First-principles data

DD-r2SCAN run on monoclinic HfO₂, Mo at an interstitial site, total magnetic moment 1 μB for q = +3 and 2 μB for q = +2, metastable configuration at q = +2 (remark: a lower electronic state was found; such values missed their lab check) finished: vertical emission energy if radiative (electron capture at charge +3) = 1.58 eV, vertical photoionization energy (electron release from charge +2) = 4.48 eV
r²SCAN run on TiSi₂ (space group Fddd), C54 crystal, b axis shortest and c longest, [010](001) shear loading, all stresses but the applied shear relaxed (remark: this method missed its lab check; in r2SCAN an instability sets in before the peak) finished: ideal shear strength (first peak of the true stress) = 22.4 GPa, ratio of the ideal strength to the shear modulus = 0.187
r²SCAN run on Rh (space group Fm-3m), free-standing 0.67 nm thick (110) film, 5 atomic layers, with 9.8 H atoms/nm² adsorbed in an ordered layer on the top face, 300 K, current along [001] (remark: not checked against measurements; magnetic here, unlike the bulk, perhaps spuriously; functionals differ widely on its moments) finished: ballistic conductance per width = 10.2 G₀/nm, ballistic conductance per cross-sectional area = 1.18 ×10¹⁵ S/m², ratio to the bulk's ballistic conductance per area = 0.496, ratio to the bulk's conductivity (at the same constant relaxation time) = 0.266, share of the ballistic conductance in the majority spin channel = 60 %, ratio to the clean film's ballistic conductance (along the same crystal direction) = 0.758
LC-ωPBE-D3(BJ)/SMD//B3LYP-D4 run on Si–C bond cleavage in the low-k organosilicate cluster model Si(OH)₃–CH₃ by F⁻ with NH₄⁺ in aqueous solution, associative reaction path, 1 M etchant as a preformed complex, 3 added explicit waters (remark: this method missed its lab check; the change with temperature is unreliable) finished: log10 of the Eyring rate per bond in s⁻¹ (80 °C, 1 mol/L of preassociated etchant) = -14.7